Computed values

Task: estimate the r2SCAN+rVV10 result for YSCl (Pmmn).
Answer: nearest-neighbour Y–Cl distance 2.66 Å and nearest-neighbour Y–S distance 2.71 Å

Task: estimate the r2SCAN+rVV10 result for Ba2GaPuS5 (Cmc2_1).
Answer: nearest-neighbour Ga–S distance 2.22 Å, nearest-neighbour Pu–S distance 2.68 Å and nearest-neighbour Ba–S distance 3.10 Å

Q: What does DFT (r2SCAN) give for Sc2Zr3N4 (P-3m1)?
A: The nearest-neighbour Sc–N distance is 2.24 Å and the nearest-neighbour Zr–N distance is 2.26 Å.

Task: estimate the r2SCAN+rVV10 result for NaGdPo2 (R-3m).
Answer: nearest-neighbour Gd–Po distance 3.19 Å and nearest-neighbour Na–Po distance 3.28 Å

Task: estimate the DFT (r2SCAN) result for LuScO3 (P63cm).
Answer: nearest-neighbour Sc–O distance 2.03 Å and nearest-neighbour Lu–O distance 2.24 Å

Q: What does DFT (r2SCAN) give for In4Ga5Bi (Pmmn)?
A: The NN Ga–Ga separation is 2.65 Å, the nearest-neighbour In–Ga distance is 2.80 Å and the nearest-neighbour In–Bi distance is 3.06 Å.

Task: estimate the r2SCAN+rVV10 result for KCeAgS3 (Cmcm).
Answer: nearest-neighbour Ag–S distance 2.47 Å, nearest-neighbour Ce–S distance 2.75 Å and nearest-neighbour K–S distance 3.17 Å

Q: What does r2SCAN+rVV10 give for CaScSb2 (R-3m)?
A: The nearest-neighbour Sc–Sb distance is 2.94 Å and the nearest-neighbour Ca–Sb distance is 3.17 Å.

Task: estimate the DFT (r2SCAN) result for Rb2K2OsO4 (C2/m).
Answer: nearest-neighbour Os–O distance 1.90 Å, nearest-neighbour K–O distance 2.63 Å and nearest-neighbour Rb–O distance 2.86 Å

Q: What does r2SCAN+rVV10 give for K4Sm3TbTe8 (R-3m)?
A: The nearest-neighbour Tb–Te distance is 3.11 Å, the nearest-neighbour Sm–Te distance is 3.14 Å and the nearest-neighbour K–Te distance is 3.48 Å.

Task: estimate the r2SCAN+rVV10 result for KZnAsSe3 (P2_1/m).
Answer: nearest-neighbour As–Se distance 2.41 Å, nearest-neighbour Zn–Se distance 2.46 Å and nearest-neighbour K–Se distance 3.31 Å

Q: What does DFT (r2SCAN) give for high-pressure Ama2 lithium borohydride?
A: The nearest-neighbour B–H distance is 1.21 Å and the nearest-neighbour Li–H distance is 2.00 Å.

Task: estimate the DFT (r2SCAN) result for HfTi2Se4 (C2/m).
Answer: nearest-neighbour Ti–Se distance 2.55 Å and nearest-neighbour Hf–Se distance 2.65 Å

Q: What does DFT (r2SCAN) give for TiV3C2As2 (P3m1)?
A: The nearest-neighbour V–C distance is 2.08 Å, the nearest-neighbour Ti–C distance is 2.13 Å and the nearest-neighbour V–As distance is 2.51 Å.

Q: What does r2SCAN+rVV10 give for C9H6Br2Cl2N4O2 (P-1)?
A: The nearest-neighbour H–N distance is 1.01 Å, the nearest-neighbour C–H distance is 1.08 Å, the nearest-neighbour C–O distance is 1.21 Å, the NN C–C separation is 1.34 Å, the nearest-neighbour C–N distance is 1.34 Å and the nearest-neighbour C–Cl distance is 1.73 Å.

Q: What does DFT (r2SCAN) give for Rb2F13 (P-1)?
A: The NN F–F separation is 1.42 Å and the nearest-neighbour Rb–F distance is 2.82 Å.

Task: estimate the DFT (r2SCAN) result for PbLuCuS3 (Cmcm).
Answer: nearest-neighbour Cu–S distance 2.31 Å, nearest-neighbour Lu–S distance 2.69 Å and nearest-neighbour Pb–S distance 3.01 Å

Task: estimate the DFT (r2SCAN) result for ScNb2Ge2 (P4/mbm).
Answer: NN Ge–Ge separation 2.61 Å, nearest-neighbour Nb–Ge distance 2.68 Å and nearest-neighbour Sc–Ge distance 2.74 Å

Q: What does DFT (r2SCAN) give for Ti4AlN2 (Cmcm)?
A: The nearest-neighbour Ti–N distance is 2.07 Å and the nearest-neighbour Ti–Al distance is 2.59 Å.

Task: estimate the DFT (r2SCAN) result for MgTi6S12 (C2/m).
Answer: nearest-neighbour Ti–S distance 2.38 Å and nearest-neighbour Mg–S distance 2.57 Å

Q: What does DFT (r2SCAN) give for Mg4Pt3 (R-3m)?
A: The nearest-neighbour Mg–Pt distance is 2.65 Å.

Q: What does r2SCAN+rVV10 give for Ba6AgN2 (C2/m)?
A: The nearest-neighbour Ba–N distance is 2.49 Å and the nearest-neighbour Ba–Ag distance is 3.37 Å.

Q: What does DFT (r2SCAN) give for SrAu6Ga (R-3m)?
A: The nearest-neighbour Au–Ga distance is 2.55 Å and the nearest-neighbour Sr–Au distance is 3.28 Å.

Q: What does DFT (r2SCAN) give for La8PtSn2 (C2/m)?
A: The nearest-neighbour La–Pt distance is 3.06 Å and the nearest-neighbour La–Sn distance is 3.32 Å.